thermal ALD of Pt on Pt(111) from Pt(CH3)2(cod), then (CH3)3CNH2, doses: 10 Pa for 2 s then 100 Pa for 10 s, with 5 s purges, cod: 1,5-cyclooctadiene; a mean-field microkinetic model on RPBE//rev-vdW-DF2 (worse than guessing on published processes) (remark: this model missed its lab check; the precursor already loosens a ligand as it lands; the model has no sink for the precursor's carbon, so any that stays limits growth; no growth of Pt; that may be false, as this functional puts deposition too far uphill); net Pt growth per cycle (100 °C) 0.00 atoms/nm²; net Pt growth per cycle (200 °C) 0.00 atoms/nm²; net Pt growth per cycle (300 °C) 0.00 atoms/nm²; net Pt growth per cycle (400 °C) 0.00 atoms/nm²